At the r2SCAN meta-GGA level, Na2CaHfTe4 in P2/m, No. 10 (-2.4% biaxial strain parallel to (001)) (remark: without LO-TO splitting) shows a highest-frequency Γ mode without LO–TO splitting of 220 1/cm.
At the DFT-LDA level, Mg3CdB8 in P6/mmm, No. 191 (remark: doubtful: it includes the strain energy of another functional's geometry) shows a formation energy from the elements of 0.00 eV/atom.
At the EAM (force field) level, W2TaMo3 in P2/m, No. 10 (remark: without LO-TO splitting) shows a highest-frequency Γ mode without LO–TO splitting of 256 1/cm.
According to r2SCAN meta-GGA, CuPt-ordered Ga2AsSb in R3m has a cell volume per atom of 25.8 A^3/atom.
At the PET-MAD-S 1.6 (machine-learned potential) level, LiClF6 in R-3, No. 148 (remark: doubtful: it relaxed to a cell whose proportions differ from the given one's by over 8%) shows a formation energy from the elements of -1.15 eV/atom.
At the DFT (PBEsol) level, InAlP2 in P-4m2, No. 115 (+1.5% biaxial strain parallel to (110), zero out-of-plane strain) shows a ΔE vs. the undeformed cell of 5.211 meV/atom and an average in-plane normal stress (+ tensile, − compressive) of 2.377 GPa.
In experiments on CaF2 (Fm-3m), the formation enthalpy is -1228 kJ/mol (298 K). At the r²SCAN+D3(BJ) level, CaF2 (calcium fluoride) in Pnnm, No. 58 (remark: doubtful: it includes the strain energy of another functional's geometry) shows a formation energy from the elements of -4.20 eV/atom.
At the r²SCAN+D3(BJ) level, Ca2GaAl in R3m, No. 160 (keeping the Ba2GaAl lattice) (remark: doubtful: differences from other cells or methods may come from unequal k-meshes, smearings or other settings) shows a lowest optical-branch frequency at the BZ center (negative for an imaginary mode) of 73.79 1/cm.
At the DFT (PBEsol) level, Al2PAs in P3m1, No. 156 (uniaxial strain ε = +3% along [0001]) shows a cell volume per atom of 22.0 A^3/atom.
According to DFT (PBEsol), Ag4SiGeSe6 in Cm has a bulk modulus of 56 GPa.
According to r2SCAN meta-GGA, Li3BrICl in Cc, No. 9 (+0.75% biaxial strain parallel to (100)) has a calculated electronic band gap of 5.04 eV.
At the vdW-DF2 level, Sr4Ag in Pm-3m, No. 221 shows a formation energy from the elements of -0.18 eV/atom.